Computed values

We ran PET-OMAD-S (machine-learned potential) on MgAg$_{2}$SnSe$_{4}$ in I$\bar{4}$2m (remark: without LO-TO splitting) and found that its maximum zone-center phonon frequency (no LO-TO splitting) is 275 cm⁻¹. We ran PBEsol on LiAgRuH6 in P-6m2 (remark: without LO-TO splitting) and found that its maximum zone-center phonon frequency (no LO-TO splitting) is 2041 cm⁻¹. We ran r²SCAN on SrYAl$_{4}$ in F$\bar{4}$3m (biaxial ε$_{∥}$ = +1%, (110) plane) (remark: without LO-TO splitting) and found that its maximum zone-center phonon frequency (no LO-TO splitting) is 337 cm⁻¹. We ran PBEsol on IrRhZnAl in F$\bar{4}$3m (biaxial ε$_{∥}$ = -0.8%, (110) plane) (remark: without LO-TO splitting) and found that its maximum zone-center phonon frequency (no LO-TO splitting) is 328 cm⁻¹.